1. Mg2Cd3Se2Te3(100) (space group Imm2, orthorhombic), 4.5 Å slab: HISS (remark: doubtful: it includes the strain energy of another functional's geometry) surface energy 0.28 J/m2
2. ThIrSi3(100) (space group I4mm, tetragonal), 8.5 Å slab: DFT-HSE06 (remark: doubtful: it includes the strain energy of another functional's geometry) surface energy 1.43 J/m2